Calculated properties

Within PBEsol on HSE06 geometries, the C_O–Mg_Ga complex in monoclinic Ga2O3 (charge 0, spin 1/2, on the O site with 3 Ga at a mean 1.91 Å and the Ga site with 6 O at a mean 2.00 Å, about C1 symmetry, nucleus: Mg with 5 O at 1.98 to 2.10 Å, part of the defect, 2.74 Å from the atom with the most spin) (remark: the isotropic part lacks core polarization) is found to have a ²⁵Mg isotropic hyperfine coupling constant of -4.44 MHz and a b(²⁵Mg) = (A∥ − a)/2 of -0.68 MHz.